Calculated properties

With r²SCAN, we obtain for an O atom (neighbours Ga at 1.89 Å (which has 5 O), In at 2.07 Å (6 O), In at 2.28 Å (6 O), In at 2.52 Å (6 O)) in amorphous InGaZnO4 (defect-free, quenched sample 1) (remark: not checked against measurements; a learned potential made the glass) an initial-state O 1s binding-energy shift (relative to its element's mean in the defect-free film) of -0.37 eV.